Calculated properties

Bi4MgO9 [P2/c] by HSE06 => theoretical minimum direct band gap 2.56 eV